First-principles data

formula	symmetry	case	theory	remark	result
RuO2	Pa-3	Bi substituting for Ru, 1 in 8	HSE06	-	DOS within ~0.4 eV of E<sub>F</sub> 0.301 states/eV per atom
SrLaSi<sub>3</sub>	#63	-	PBEsol	-	DOS within ~0.4 eV of E<sub>F</sub> 0.555 states/eV per atom
HfTi<sub>3</sub>Cr<sub>3</sub>N<sub>7</sub>	#107	O-for-N substitution (site 6 of 7), dopant: O, 7.14%	MGGAC	not the ground state	DOS within ~0.4 eV of E<sub>F</sub> 0.346 states/eV per atom; spin polarization P close to the Fermi level 6.03 %; total magnetization of the cell 16.57 Bohr magnetons; largest on-site spin moment 2.980 Bohr magnetons
IrCoGa<sub>2</sub>	#225	-	BEEF-vdW	-	DOS within ~0.4 eV of E<sub>F</sub> 0.486 states/eV per atom; spin polarization P close to the Fermi level 17.55 %; largest on-site spin moment 0.310 Bohr magnetons
NbMo2CrN4	P3m1	O substituting for N (next to 6 Mo), 1 in 16	r2SCAN	-	DOS within ~0.4 eV of E<sub>F</sub> 0.535 states/eV per atom
Ta<sub>4</sub>V<sub>2</sub>C<sub>3</sub>	#156	-	HSE06	-	DOS within ~0.4 eV of E<sub>F</sub> 0.274 states/eV per atom
TiMo5PtAl	Pmm2	-	rev-vdW-DF2	-	DOS within ~0.4 eV of E<sub>F</sub> 0.973 states/eV per atom
Ca2IrB	R3m	-	BEEF-vdW	-	DOS within ~0.4 eV of E<sub>F</sub> 0.622 states/eV per atom
Zr4TiNbN6	P3m1	-	HISS	-	DOS within ~0.4 eV of E<sub>F</sub> 0.307 states/eV per atom
Ti<sub>3</sub>Cu<sub>2</sub>Ga	#123	Hg-for-Ga substitution, substitution level 1/4	MS-PBEl	-	DOS within ~0.4 eV of E<sub>F</sub> 1.079 states/eV per atom
Ca<sub>8</sub>La<sub>2</sub>Y<sub>6</sub>Te<sub>15</sub>S	#8	-	r2SCAN	-	DOS within ~0.4 eV of E<sub>F</sub> 0.429 states/eV per atom
HfTaNbWC<sub>4</sub>	#8	-	PBEsol	-	DOS within ~0.4 eV of E<sub>F</sub> 0.316 states/eV per atom; Hill shear modulus 222.4 GPa; Hill Young's modulus E<sub>H</sub> 543.4 GPa; highest phonon frequency at q = 0 for the cell used in the calculation 692.2 cm^-1; formation energy referenced to the Cm phases of HfNb<sub>2</sub>WC<sub>4</sub> and HfTa<sub>2</sub>WC<sub>4</sub> -1.082 meV atom⁻¹; ν<sub>H</sub> 0.222
Mg14InBi	P-6m2	Ca substituting for Mg (next to 1 Bi, 1 In and 10 Mg), 1 in 42	optB88-vdW	-	DOS within ~0.4 eV of E<sub>F</sub> 0.431 states/eV per atom
Ba<sub>2</sub>AgB<sub>2</sub>O<sub>6</sub>	#12	neutral Ag vacancy, supercell of 66 atoms	HISS	-	DOS within ~0.4 eV of E<sub>F</sub> 0.090 states/eV per atom
platinum dibismuthide	#164	-	PBEsol	-	DOS within ~0.4 eV of E<sub>F</sub> 0.563 states/eV per atom
Ir<sub>2</sub>Ni<sub>3</sub>Cu<sub>3</sub>Al<sub>8</sub>	#99	neutral Ir vacancy (8-fold site), supercell of 32 atoms	HSE06	-	DOS within ~0.4 eV of E<sub>F</sub> 0.231 states/eV per atom
TiTaC<sub>2</sub>	#166	-	PBEsol	-	DOS within ~0.4 eV of E<sub>F</sub> 0.280 states/eV per atom
Ba2SbTe5	I4mm	-	PBEsol	-	DOS within ~0.4 eV of E<sub>F</sub> 0.247 states/eV per atom
gold	#229	-	BEEF-vdW	-	DOS within ~0.4 eV of E<sub>F</sub> 0.270 states/eV per atom
Hf<sub>2</sub>ZrTiSi<sub>8</sub>	#21	neutral Si vacancy (next to 2 Hf, 9 Si, 1 Ti and 2 Zr), supercell of 24 atoms	r2SCAN	-	DOS within ~0.4 eV of E<sub>F</sub> 0.406 states/eV per atom
ordered Sn<sub>0.375</sub>Ge<sub>0.625</sub>	#42	-	r2SCAN	-	DOS within ~0.4 eV of E<sub>F</sub> 0.062 states/eV per atom
Ta<sub>4</sub>V<sub>5</sub>WC<sub>5</sub>	#156	B-for-C substitution (site 1 of 5), dopant: B, 20%	r2SCAN+D3(BJ)-ATM	-	DOS within ~0.4 eV of E<sub>F</sub> 0.434 states/eV per atom
Hf<sub>2</sub>FeSi<sub>2</sub>	#12	As-for-Si substitution (next to 1 Fe, 7 Hf and 1 Si), substitution level 1/12	PBEsol	-	DOS within ~0.4 eV of E<sub>F</sub> 0.567 states/eV per atom
Y<sub>4</sub>ScSe<sub>7</sub>	#8	neutral antisite Sc on the Y sublattice (site 3 of 4), supercell of 36 atoms	r2SCAN+D3(BJ)-ATM	-	DOS within ~0.4 eV of E<sub>F</sub> 0.247 states/eV per atom
Sc<sub>2</sub>NbB<sub>6</sub>	#191	neutral B vacancy, supercell of 27 atoms	TPSS	-	DOS within ~0.4 eV of E<sub>F</sub> 0.276 states/eV per atom
MoAl<sub>5</sub>	#167	Bi-for-Al substitution (next to 10 Al and 2 Mo), dopant: Bi, 10%	PBEsol	-	DOS within ~0.4 eV of E<sub>F</sub> 0.437 states/eV per atom
BaAu<sub>3</sub>Bi<sub>3</sub>	#176	neutral Bi vacancy, supercell of 28 atoms	r2SCAN	-	DOS within ~0.4 eV of E<sub>F</sub> 0.364 states/eV per atom
hexagonal yttrium disilicide	-	Re-for-Y substitution, dopant: Re, 25%	PBEsol	-	DOS within ~0.4 eV of E<sub>F</sub> 0.416 states/eV per atom
Sr5In3	Fmmm	Sn substituting for In (site 1 of 3), 1 in 12	r2SCAN+rVV10	-	DOS within ~0.4 eV of E<sub>F</sub> 0.928 states/eV per atom
CoRuP2	P21/m	neutral P-on-Ru antisite, 32-atom cell	PBEsol	-	DOS within ~0.4 eV of E<sub>F</sub> 0.490 states/eV per atom
Co<sub>5</sub>Ni<sub>2</sub>Al<sub>7</sub>	#2	-	r2SCAN	-	DOS within ~0.4 eV of E<sub>F</sub> 0.332 states/eV per atom; spin polarization P close to the Fermi level 35.82 %; largest on-site spin moment 0.800 Bohr magnetons
Sc4CdGa11	P4/mmm	middle pair	PBEsol	-	DOS within ~0.4 eV of E<sub>F</sub> 0.347 states/eV per atom; energy change ΔE on forming the pair from isolated defects 0.007 eV